Calculated properties

* monoclinic SrCoGe2O6 in C2/c, no. 15: r²SCAN+U theoretical least direct gap 2.97 eV
* MnAg5O2 in R-3m: r2SCAN formation energy -0.71 eV per atom
* monoclinic W2MoSi6 in C2/m, no. 12: PBE magnetic moment 0.00 μB per atom
* LiCu2F6 in P42/mnm: r2SCAN theoretical band gap 0.37 eV
* trigonal Mg3As2Cl12 in P3, no. 143: r²SCAN+rVV10 formation energy -1.58 eV per atom
* cubic Fe7Al in Im-3m, no. 229: PBE largest atomic moment 2.45 μB, magnetisation 1.98 T, size of the spin polarisation at Fermi level 12 %, lead of parallel spins over the best other order 134 meV per magnetic atom
* Cs3Ca2Br7 in I4/mmm: r²SCAN0 theoretical least direct gap 6.82 eV, density 3.64 g/cm³, energy above competing phases 0 meV/atom
* cubic ScNi4Pb in F-43m, no. 216, double counting: fixed, kelvin: 600: PBEsol+DMFT at 600 K with a fixed double counting, paramagnetic paramagnet's gap by DMFT 0.0 eV, mass enhancement by DMFT 1.4, electronic heat capacity coefficient γ by DMFT, per formula unit 17.1 mJ/(mol K²), paramagnet's largest lasting local moment along one axis by DMFT 0.1 μB, largest instantaneous local moment along one axis by DMFT 1.01 μB
* cubic Na3MnSe4 in I-43m, no. 217: r2SCAN largest atomic moment 2.32 μB, magnetisation 0.00 T, lead of parallel spins over the best other order -21.8 meV per magnetic atom
* hexagonal Li3V2B6 in P-6m2, no. 187: r2SCAN bulk modulus 81 GPa
* tetragonal Mn3GeC in I4/mcm, no. 140: r2SCAN largest atomic moment 3.00 μB, magnetisation 0.21 T, size of the spin polarisation at Fermi level 30 %, lead of parallel spins over the best other order -64 meV per magnetic atom
* monoclinic RbFe4S5 in C2/m, no. 12: r2SCAN theoretical band gap 0.90 eV
* triclinic Zn2Hf5O11F2 in P1, no. 1: PBEsol mean linear thermal expansion at 300 K in the full quasi-harmonic approximation by PBEsol 8.6 10⁻⁶/K, share of the positive part of the expansion at 300 K that modes with a negative Grüneisen parameter cancel, by PBEsol 0.0 %
* orthorhombic SrInI3 in Cmcm, no. 63: HSE06 theoretical least direct gap 3.71 eV
* orthorhombic W2Mo2B3 in Imm2, no. 44: r2SCAN magnetic moment 0.00 μB per atom
* rhombohedral Tl2Hf(BO3)2 in R-3m, no. 166: DD-r²SCANH with spin-orbit coupling excess of the least direct gap over the band gap by DD-r2SCANH 0.08 eV